{"formula": "ruthenium monosilicide (RuSi)", "sg": "Pm-3m", "case": "v(Si) defect", "xc": "RPBE + dilute-defect thermodynamics", "remark": "not checked against measurements; may not be converged with the cell's size", "effective defect formation energy in the stoichiometric compound at low temperature [eV]": 0.62}
{"formula": "gas-phase dissociative electron attachment e⁻ + Rh(MeCp)(C2H4)2 → Rh(MeCp)(C2H4)⁻ + C2H4", "xc": "ωB97M-V//ωB97X-D3(BJ)", "remark": "not checked against measurements", "thermochemical threshold Eth(0 K) [eV]": 0.60}
{"formula": "amorphous In-Zn-O with In:Zn = 1:5", "case": "O atom (bonded to 4 Zn; 3.42 Å from the defect) at an O vacancy (charge 0; the missing O was bonded to 1 In and 3 Zn; nearest metals Zn at 1.7 Å, Zn at 1.8 Å, Zn at 2.1 Å, In at 2.2 Å and Zn at 2.9 Å)", "xc": "LAK on r2SCAN geometries", "remark": "such values missed their lab check; a learned potential made the glass; it may ionize in a larger cell; the sign means little, as η is near 1", "nuclear quadrupole coupling constant C_Q of ¹⁷O [MHz]": -2.69}
{"formula": "the gas-phase dissociative electron attachment e⁻ + SiCl3(OAc) → SiCl2(OAc) + Cl⁻", "xc": "B2GP-PLYP-D3(BJ)//ωB97X-D3(BJ)", "remark": "not checked against measurements", "thermochemical threshold Eth(0 K) [eV]": 1.18}